First-principles data

ScHfFeCoSi2 (Pmn21) by r²SCAN → density 7.51 g/cm³, energy above competing phases 30 meV/atom, cohesive energy 5.56 eV/atom, states at Fermi level 0.37 per eV per atom
Li₂CdSnTe₄ (lithium cadmium tin telluride) (I4̄2m, no. 121) by r²SCAN+rVV10 → density 4.86 g/cm³, energy above competing phases 4 meV/atom, cohesive energy 2.90 eV/atom